La2MgNiO6 (R-3) was studied in HSE06, where its electronic permittivity equals 5.34, its refractive index equals 2.31, its birefringence equals 0.022, its reflectance below the gap equals 0.157 and its electronic polarisability equals 16.1 Å³ per formula unit.
La3SiN4F (Pnma) was studied in r2SCAN (remark: without LO-TO splitting), where its highest zone-center phonon frequency equals 853 cm-1.